Simulation summary

formula, space group, case, method, result
Nb4Pt, C2/m, isolated Cu impurity, r²SCAN, heat of solution of Cu 0.33 eV; heat of solution of Cu at saturation 0.33 eV; change of volume by one atom of Cu -1.9 Å³; excess of the heat at saturation over that from the element 0.00 eV
beta-Ta, P42/mnm, isolated Cu impurity, r²SCAN, heat of solution of Cu 0.29 eV; heat of solution of Cu at saturation 0.29 eV; change of volume by one atom of Cu -7.6 Å³; excess of the heat at saturation over that from the element 0.00 eV
HfTi2N4, Cmcm, dilute Cu solute, r²SCAN, heat of solution of Cu 2.13 eV; heat of solution of Cu at saturation 2.13 eV; change of volume by one atom of Cu 7.8 Å³; excess of the heat at saturation over that from the element 0.00 eV
TiTa2C3, Immm, isolated Cu impurity, r²SCAN, heat of solution of Cu 2.42 eV; heat of solution of Cu at saturation 2.42 eV; change of volume by one atom of Cu 8.3 Å³; excess of the heat at saturation over that from the element 0.00 eV
Ti4MoC5, R-3m, isolated Cu impurity, r²SCAN, heat of solution of Cu 1.55 eV; heat of solution of Cu at saturation 1.55 eV; change of volume by one atom of Cu 9.5 Å³; excess of the heat at saturation over that from the element 0.00 eV
Nb2GaC MAX phase, P63/mmc, dilute Cu solute, r²SCAN, heat of solution of Cu 0.69 eV; heat of solution of Cu at saturation 0.69 eV; change of volume by one atom of Cu 1.2 Å³; excess of the heat at saturation over that from the element 0.00 eV
ordered W0.875Mo0.125, Im-3m, isolated Cu impurity, r²SCAN, heat of solution of Cu 1.46 eV; heat of solution of Cu at saturation 1.46 eV; change of volume by one atom of Cu -3.1 Å³; excess of the heat at saturation over that from the element 0.00 eV
Ta2NbB2, P4/mbm, isolated Cu impurity, r²SCAN, heat of solution of Cu 1.10 eV; heat of solution of Cu at saturation 1.13 eV; change of volume by one atom of Cu 7.7 Å³; excess of the heat at saturation over that from the element 0.03 eV
NiIr3, I4/mmm, dilute Cu solute, r²SCAN, heat of solution of Cu 0.17 eV; heat of solution of Cu at saturation 0.17 eV; change of volume by one atom of Cu -2.4 Å³; excess of the heat at saturation over that from the element 0.00 eV
LiPt7, Fm-3m, isolated Cu impurity, r²SCAN, heat of solution of Cu -0.59 eV; heat of solution of Cu at saturation 0.07 eV; change of volume by one atom of Cu 0.6 Å³; excess of the heat at saturation over that from the element 0.66 eV
Ir7Pt, Fm-3m, isolated Cu impurity, r²SCAN, heat of solution of Cu 0.08 eV; heat of solution of Cu at saturation 0.74 eV; change of volume by one atom of Cu -2.0 Å³; excess of the heat at saturation over that from the element 0.66 eV
Co8Pd, I4/mmm, isolated Cu impurity, r²SCAN, heat of solution of Cu 0.19 eV; heat of solution of Cu at saturation 0.40 eV; change of volume by one atom of Cu -4.1 Å³; excess of the heat at saturation over that from the element 0.21 eV
Ta2Mo5, R-3m, isolated Cu impurity, r²SCAN, heat of solution of Cu 1.69 eV; heat of solution of Cu at saturation 1.69 eV; change of volume by one atom of Cu -2.6 Å³; excess of the heat at saturation over that from the element 0.00 eV
Ti8CN2, C2/m, isolated Cu impurity, r²SCAN, heat of solution of Cu 1.83 eV; heat of solution of Cu at saturation 2.18 eV; change of volume by one atom of Cu -4.6 Å³; excess of the heat at saturation over that from the element 0.35 eV
Fe3Ir4, I4/mmm, dilute Cu solute, r²SCAN, heat of solution of Cu -0.11 eV; heat of solution of Cu at saturation -0.11 eV; change of volume by one atom of Cu -1.0 Å³; excess of the heat at saturation over that from the element 0.00 eV
Ta5Au, Cmmm, dilute Cu solute, r²SCAN, heat of solution of Cu 0.16 eV; heat of solution of Cu at saturation 0.16 eV; change of volume by one atom of Cu -5.4 Å³; excess of the heat at saturation over that from the element 0.00 eV
ScHf2N2, Immm, isolated Cu impurity, r²SCAN, heat of solution of Cu 2.13 eV; heat of solution of Cu at saturation 2.66 eV; change of volume by one atom of Cu 11.7 Å³; excess of the heat at saturation over that from the element 0.54 eV
NbPt3, Pmmn, isolated Cu impurity, r²SCAN, heat of solution of Cu -0.22 eV; heat of solution of Cu at saturation -0.11 eV; change of volume by one atom of Cu -2.7 Å³; excess of the heat at saturation over that from the element 0.11 eV
Zr3Si2, P4/mbm, isolated Cu impurity, r²SCAN, heat of solution of Cu 0.24 eV; heat of solution of Cu at saturation 0.38 eV; change of volume by one atom of Cu 0.3 Å³; excess of the heat at saturation over that from the element 0.14 eV
TiTa3C4, Pm-3m, dilute Cu solute, r²SCAN, heat of solution of Cu 2.77 eV; heat of solution of Cu at saturation 2.77 eV; change of volume by one atom of Cu 8.3 Å³; excess of the heat at saturation over that from the element 0.00 eV
V2FeB2, P4/mbm, isolated Cu impurity, r²SCAN, heat of solution of Cu 0.83 eV; heat of solution of Cu at saturation 0.83 eV; change of volume by one atom of Cu 0.5 Å³; excess of the heat at saturation over that from the element 0.00 eV
Cr3Si-type Nb3Pt, -, isolated Cu impurity, r²SCAN, heat of solution of Cu 0.37 eV; heat of solution of Cu at saturation 0.37 eV; change of volume by one atom of Cu -2.5 Å³; excess of the heat at saturation over that from the element 0.00 eV
ScHf3N, Pmn21, isolated Cu impurity, r²SCAN, heat of solution of Cu 1.47 eV; heat of solution of Cu at saturation 1.97 eV; change of volume by one atom of Cu -7.8 Å³; excess of the heat at saturation over that from the element 0.50 eV
Hf3Co8In, P3m1, isolated Cu impurity, r²SCAN, heat of solution of Cu -0.34 eV; heat of solution of Cu at saturation -0.25 eV; change of volume by one atom of Cu -5.2 Å³; excess of the heat at saturation over that from the element 0.09 eV
Mn3Co8Si5, Pm-3m, isolated Cu impurity, r²SCAN, heat of solution of Cu 0.59 eV; heat of solution of Cu at saturation 0.59 eV; change of volume by one atom of Cu 0.9 Å³; excess of the heat at saturation over that from the element 0.00 eV
WIr7, Fm-3m, isolated Cu impurity, r²SCAN, heat of solution of Cu -1.04 eV; heat of solution of Cu at saturation -1.04 eV; change of volume by one atom of Cu -2.7 Å³; excess of the heat at saturation over that from the element 0.00 eV
sigma-phase Nb2Pt, -, isolated Cu impurity, r²SCAN, heat of solution of Cu -0.05 eV; heat of solution of Cu at saturation -0.05 eV; change of volume by one atom of Cu -3.2 Å³; excess of the heat at saturation over that from the element 0.00 eV
Zr4CN3, R-3m, isolated Cu impurity, r²SCAN, heat of solution of Cu 1.75 eV; heat of solution of Cu at saturation 1.75 eV; change of volume by one atom of Cu -1.1 Å³; excess of the heat at saturation over that from the element 0.00 eV
alpha-Ta5Si3, I4/mcm, dilute Cu solute, r²SCAN, heat of solution of Cu 0.64 eV; heat of solution of Cu at saturation 0.81 eV; change of volume by one atom of Cu 0.0 Å³; excess of the heat at saturation over that from the element 0.17 eV
MoRu3, P-6m2, dilute Cu solute, r²SCAN, heat of solution of Cu 0.01 eV; heat of solution of Cu at saturation 0.01 eV; change of volume by one atom of Cu -3.6 Å³; excess of the heat at saturation over that from the element 0.00 eV
Hf3Ge2, P4/mbm, isolated Cu impurity, r²SCAN, heat of solution of Cu 0.53 eV; heat of solution of Cu at saturation 0.64 eV; change of volume by one atom of Cu -1.7 Å³; binding energy of Cu with a vacancy -0.57 eV
V5SiC2, I4/mcm, isolated Cu impurity, r²SCAN, heat of solution of Cu 0.86 eV; heat of solution of Cu at saturation 0.86 eV; change of volume by one atom of Cu 0.3 Å³; excess of the heat at saturation over that from the element 0.00 eV